Simulation summary

gas-phase reaction Zr(OMe)4(NH2Me) → Zr(OMe)4 + MeNH2 | a collision-limit estimate on PBE0-D3(BJ) (remark: not checked against measurements) | log10 of the upper limit to the high-pressure-limit rate constant (s⁻¹) at 200 °C 10.7 | log10 of the upper limit to the high-pressure-limit rate constant (s⁻¹) at 300 °C 11.8 | log10 of the upper limit to the high-pressure-limit rate constant (s⁻¹) at 400 °C 12.5